DFT results

crystal, symmetry, system, theory, remark, E_f [eV]
monoclinic GeHf3O8, C2, "neutral O vacancy defect (site 4 of 4), 24-atom supercell, elemental reference states", DFT (PBE), doubtful, 4.2